Calculated properties

- 3C-SiC (F-43m), Ca on Si's site, charge -1, 1 unpaired electron, no free-carrier scattering, 1e20 defects/cm³: r2SCAN + T-matrix and Boltzmann transport (remark: this method missed its lab check on dopants that give free carriers; the defect's scattering is probably a little low; leaves out scattering by the defect's spin or reorientation; may not be converged in the phonon mesh) lattice thermal conductivity κL at room temperature for a boundary mean free path of 20 nm 29.5 W/(m·K), lattice thermal conductivity κL at room temperature for a boundary mean free path of 100 nm 63.1 W/(m·K), lattice thermal conductivity κL at room temperature for a boundary mean free path of 1000 nm 103 W/(m·K)